DFT results

At the PBEsol level, trigonal Cs3F2Br (space group P-3m1) (biaxial ε∥ = -3%, (10-10) plane) shows an elastic strain energy of 5.097 meV/atom and an average in-plane normal stress (+ tensile, − compressive) of -0.873 GPa.
According to PBEsol, Rb2SCl6 (space group Fm-3m) (+1% uniaxial strain along [111], other dimensions held) has an elastic strain energy of 0.107 meV/atom and a uniaxial stress (tension positive) of 0.261 GPa.
According to optB88-vdW, double perovskite strontium aluminum tantalate (space group Fm-3m) (biaxial ε∥ = +2%, (110) plane) has an elastic strain energy of 10.80 meV/atom and an average in-plane normal stress (+ tensile, − compressive) of 6.981 GPa.
At the GFN1-xTB (tight binding) level, trigonal B4N2PAs (space group P3m1) (shear strain of +1.5% between the [11-20] and [0001] directions) shows an elastic strain energy of 0.869 meV/atom and a shear stress τ of 1.974 GPa.
At the r²SCAN level, rhombohedral tricalcium silicate (biaxial ε∥ = -2.4%, (10-10) plane) shows an elastic strain energy of 9.982 meV/atom and an average in-plane normal stress (+ tensile, − compressive) of -5.064 GPa.
At the SevenNet-l3i5 (machine-learned potential) level, A15 niobium-germanium (under uniaxial strain of +1.5% in the [110] direction) shows an elastic strain energy of 2.090 meV/atom and a uniaxial stress (tension positive) of 2.550 GPa.
At the PBEsol level, rhombohedral Rb3Al2GaBi3H3 (space group R3) (under uniaxial strain of +2% in the [1-100] direction) shows an elastic strain energy of 1.499 meV/atom and a uniaxial stress (tension positive) of 0.872 GPa.
According to r²SCAN+SOC, Pb4Cd2Se5Te (space group P-3m1) (+0.75% biaxial strain in the (0001) plane) has an elastic strain energy of 0.782 meV/atom and an average in-plane normal stress (+ tensile, − compressive) of 0.592 GPa.
According to MACE-MPA-0 (machine-learned potential), rhombohedral ZnPbF6 (space group R-3) (under uniaxial strain of +3% in the [1-100] direction) has an elastic strain energy of 2.113 meV/atom and a uniaxial stress (tension positive) of 1.455 GPa.
At the PBEsol level, BeCdO2 (space group I-42d) (+2% uniaxial strain along [100]) shows an elastic strain energy of 1.716 meV/atom and a uniaxial stress (tension positive) of 2.738 GPa.
At the HSE06 level, In4GaP2Sb3 (space group R3m) (+2% biaxial strain in the (0001) plane, other dimensions held) shows an elastic strain energy of 9.064 meV/atom and an average in-plane normal stress (+ tensile, − compressive) of 2.328 GPa.
According to r²SCAN, trigonal MgCdHg4Te6 (space group P3m1) (biaxial ε∥ = +1%, (0001) plane) has an elastic strain energy of 1.592 meV/atom and an average in-plane normal stress (+ tensile, − compressive) of 0.703 GPa.
At the PET-OMat-S (machine-learned potential) level, rhombohedral Mg2Cd2ZnTe5 (space group R3m) (shear strain of +3.38% between the [0001] and [1-100] directions) shows an elastic strain energy of 1.267 meV/atom and a shear stress τ of 0.374 GPa.
At the r²SCAN level, RbPtO6I (space group P312) (+0.8% biaxial strain in the (11-20) plane) shows an elastic strain energy of 0.629 meV/atom and an average in-plane normal stress (+ tensile, − compressive) of 0.754 GPa.
According to r²SCAN, tetragonal Sc2GaAlN4 (space group I-4) (biaxial ε∥ = +1.6%, (001) plane) has an elastic strain energy of 2.315 meV/atom and an average in-plane normal stress (+ tensile, − compressive) of 1.806 GPa.
According to SevenNet-l3i5 (machine-learned potential), tetragonal Zr2N2O (space group I4/mmm) (+1.6% biaxial (001) strain at constant perpendicular cell length) has an elastic strain energy of 8.131 meV/atom and an average in-plane normal stress (+ tensile, − compressive) of 4.334 GPa.